Calculated properties

Formula & Space group & Functional & Lowest ω_opt(Γ) (< 0 if imaginary) [cm^-1] \\
\hline
tetragonal ScFe2CoC & P4/mmm & SevenNet-l3i5 (machine-learned potential) & -203.7 \\